compound  symmetry  case  theory  remark  Q$_{Bader}$(Na), q = +1 [e]
HfZrO4  P21  Na on Zr's site, an ordered alloy  r2SCAN  this charge state isn't settled  0.87